Simulation summary

In<sub>2</sub>Ga<sub>2</sub>P<sub>3</sub>As, (11-20)-oriented film, thickness: approx. 10 Å, indexing: ordered cell, substitution: N for outermost As by r2SCAN meta-GGA -> computed band gap 1.44 eV
Tl3CO3F [P63/m], Ge substituting for C, 1 in 4 by r2SCAN meta-GGA -> lattice parameter a 7.648 Å, length of lattice vector c 6.015 Å, ⟨d<sub>NN</sub>⟩ (dopant site, 3-fold coordination) 1.693 Å, change in average atomic volume 3.624 %
Cr2PdTe6, neutral Cr vacancy in a sheet, 36-atom cell by r2SCAN meta-GGA -> z<sub>max</sub> − z<sub>min</sub> of the atomic positions 3.753 Å, average outward relaxation of the first-neighbor shell around the defect -0.048 Å, maximum displacement of a host atom from its unrelaxed position 0.761 Å
AuSnBi [F-43m], (110) surface, 12.1 Å film by vdW-DF-C09 -> computed band gap 0.00 eV
(010) ordered Ga<sub>0.6</sub>Al<sub>0.4</sub>P surface [No. 44], 9.6 Å thick film by GGA-PBEsol -> conduction band minimum below the vacuum level 4.69 eV
PdIn<sub>6</sub> [No. 123], neutral antisite In on the Pd sublattice (InPd), supercell size: 28 atoms, chemical potential limit: Pd-rich by HSE06 hybrid DFT (remark: doubtful: it includes the strain energy of another functional's geometry) -> E<sub>form</sub> 2.10 eV
NiTeO [No. 129] by PBEsol+DMFT -> largest local d moment surviving at long times in the paramagnet 1.727 μ_B, largest instantaneous d-shell magnetic moment 1.828 μ_B
Zn<sub>3</sub>Ga<sub>5</sub> [No. 166] by HSE06 hybrid DFT -> electronic density of states near the Fermi level (within about 0.4 eV) 0.312 states/eV per atom